## Rh (rhodium) in I4/mmm, No. 139
HISS results
density of states within about 0.2 eV of the Fermi level: 0.712 states/eV per atom
mean Fermi velocity: 10.29 10⁵ m/s

## SnGe3C2 in P3m1, at 2.5 GPa
LDA results
density of states within about 0.2 eV of the Fermi level: 0.166 states/eV per atom

## RuLu₂Ca in P4/mmm, No. 123
r2SCAN results
formation energy: -0.30 eV/atom

## TaSnAsO₆ in P312, No. 149
LDA+U results
remark: without LO-TO splitting
highest zone-center phonon: 783 cm-1

## SnCuCa₂N in P4/mmm, No. 123
HSE06 results
remark: doubtful: it includes the strain energy of another functional's geometry
formation energy: -0.37 eV/atom

## InCdCrF₆ in P312, No. 149
LDA+U results
calculated band gap: 2.06 eV

## NiMoFe₂Ta₂ in C2/m, No. 12
PBEsol+DMFT results
largest lasting moment of a d shell in the paramagnet: 0.541 μB
largest instantaneous moment of a d shell: 1.881 μB
mass enhancement of the quasiparticles: 1.463

## Ba3CoO6 in C2/m
LDA results
magnetic moment: 0.30 μB/atom

## Al₂Ga₃In₃As₈ in R3m, No. 160
HISS+SOC results
calculated band gap: 1.00 eV

## full-Heusler GaCo₂Fe, +1.5% uniaxial strain along [111]
PBEsol results
lowest optical phonon at the zone centre (negative if imaginary): 208.8 cm⁻¹

## Zr₂InScC₄ in Cmmm, No. 65
HSE06 results
remark: without LO-TO splitting
highest zone-center phonon: 646 cm-1

## Ga₅N₂As₃ in R3m, No. 160, at 9 GPa
MACE-MPA-0 (machine-learned potential) results
lowest optical phonon at the zone centre (negative if imaginary): 35.24 cm⁻¹

## Sn₄GeTe₅ in I4, No. 79
PET-OMat-S (machine-learned potential) results
volume: 32.1 Å³/atom

## Al₂PAs in P4̄m2, No. 115, at 1 GPa
PBEsol results
calculated smallest direct gap: 1.313 eV

## ReNb₂ZrS₈ in P3m1, No. 156, -1.6% biaxial strain in the (0001) plane
vdW-DF results
density of states within about 0.4 eV of the Fermi level: 0.616 states/eV per atom

## Cu₃La₄Ge in Pmm2, No. 25
HISS results
volume: 26.3 Å³/atom

## Au2MgZn in P4/mmm
HSE06 results
formation energy: -0.43 eV/atom

## Ge₇C in Cm, No. 8
PBEsol results
transverse speed of sound in a polycrystal: 2.939 km/s
elastic Debye temperature: 359.4 K

## TaVSe5 in P-1
PBEsol results
formation energy: -0.51 eV/atom

## Ca3BAsO3 in P63/mmc
r2SCAN results
electron effective mass: 0.29 m_e

## TiIn₂CaO₆ in R3, No. 146
r2SCAN results
static dielectric constant: 16.9

## Rh8CoNi in P2/m
LDA results
magnetic moment: 0.26 μB/atom

## RuSrTeO₆ in P312, No. 149
r²SCAN+SOC results
largest spin moment on one atom: 1.521 μB
largest orbital moment on one atom, in size: 0.030 μB

## V (vanadium) in Im3̄m, No. 229, -0.75% uniaxial strain along [111]
r2SCAN results
remark: doubtful
resistivity at 300 K: 31.2 μΩ cm
experimental value: unstrained V (Im-3m): resistivity = 20 μΩ cm (293 K)